Simulation summary

Compound	Space group	System	Method	Remark	Defect formation energy [eV]
LaFeAl2O6	R3	neutral Al vacancy (site 1 of 2), 40-atom cell, from the pure elements	r²SCAN+rVV10	not the ground state	10.02
SiGe	P63mc	neutral silicon vacancy (site 1 of 3), 36-atom cell, Ge-rich	MACE-MPA-0 (machine-learned potential)	-	2.05